Calculated properties

CsPaO3 (Pm-3m) / HSE06 / computed bandgap 4.80 eV
In$_7$Mg$_8$SbSe$_{16}$S$_4$ (P3m1) / HSE06+D3 / magnetization M 0.00 Bohr magnetons per atom
Tl$_5$I$_2$Cl$_3$ (C2/m), (001)-oriented surface / band alignment in G0W0 (on r2SCAN's bands) (remark: about 0.5 eV less on a face of like energy) / G0W0 ionization potential of the most stable surface 6.59 eV / electron affinity from one-shot GW 2.94 eV
Sc5AsSe4 (Immm) / PBEsol / elastic shear modulus 48 GPa / modulus of elasticity in tension 122 GPa
HfZr4TiSi4 (P4/m), (210) surface / r2SCAN / surface formation energy 2.25 J/m²
YAl$_7$N$_8$ (yttrium aluminum nitride) (Cm) / r2SCAN / density 3.59 g/cm^3 / signed distance to the hull of all other phases (positive above) 152 meV per atom / atomisation energy per atom 5.74 eV/atom
NiAs-type PtSb / r2SCAN / density 12.59 g/cm^3 / signed distance to the hull of all other phases (positive above) 12 meV per atom / atomisation energy per atom 4.54 eV/atom / electronic density of states at the Fermi level N(E$_F$) 0.45 per eV per atom
KInTe$_2$ (potassium indium telluride) (I4/mcm) / r2SCAN+rVV10 / computed bandgap 1.29 eV